Q: What does MACE-MPA-0 (machine-learned potential) give for Ru₅Cu₂Ni (space group #166)?
A: The formation energy per atom is 0.4 eV/atom.

Q: What does PBEsol give for Hf₂Ir₂Co₂InAl (space group #115)?
A: The formation energy per atom is -0.6 eV/atom.

Task: estimate the LDA result for CdZrF₆ (cadmium hexafluorozirconate) (space group #67) (remark: doubtful: it includes the strain energy of another functional's geometry).
Answer: formation energy per atom -3.4 eV/atom

Q: What does r2SCAN give for Cs₅AgAs₂ (space group #166)?
A: The formation energy per atom is -0.5 eV/atom.

Task: estimate the PBEsol result for WGaP (space group C2) (remark: doubtful: it relaxed to a cell whose proportions differ from the given one's by over 8%).
Answer: formation energy per atom -0.1 eV/atom

Task: estimate the r2SCAN result for Sc₅Mn₄Cu (space group #123) (remark: doubtful: it includes the strain energy of another functional's geometry).
Answer: formation energy per atom 0.0 eV/atom

Task: estimate the SevenNet-0 (machine-learned potential) result for Li₂HgGeS₃Se (space group #9).
Answer: formation energy per atom -0.7 eV/atom

Task: estimate the r2SCAN+rVV10+SOC result for La₂Au₆Al (space group #164).
Answer: formation energy per atom -0.7 eV/atom

Task: estimate the r2SCAN result for H6FeO3F3 (space group R3m) (remark: not the ground state; doubtful: it includes the strain energy of another functional's geometry).
Answer: formation energy per atom -1.5 eV/atom

Q: What does PET-OMat-S (machine-learned potential) give for CrMg2AuN (space group P4/mmm) (remark: not the ground state)?
A: The formation energy per atom is -0.5 eV/atom.

Task: estimate the PBEsol result for CoNiAgAl₃ (space group #139).
Answer: formation energy per atom -0.4 eV/atom

Task: estimate the HSE06 result for Ga₄NPAs₂ (space group #156) (remark: doubtful: it includes the strain energy of another functional's geometry).
Answer: formation energy per atom -0.3 eV/atom

Task: estimate the SCAN result for InBSb₂ (space group #160) (remark: doubtful: it includes the strain energy of another functional's geometry).
Answer: formation energy per atom 0.4 eV/atom

Task: estimate the HSE06 result for Ga₄SbAs₃ (space group #8).
Answer: formation energy per atom -0.4 eV/atom

Q: What does SevenNet-l3i5 (machine-learned potential) give for Hf₃ZrS₆Se₂ (space group #12) (remark: doubtful: it includes the strain energy of another functional's geometry)?
A: The formation energy per atom is -1.5 eV/atom.

Task: estimate the MACE-MPA-0 (machine-learned potential) result for Ni7AgCuSn3 (space group Imm2).
Answer: formation energy per atom -0.1 eV/atom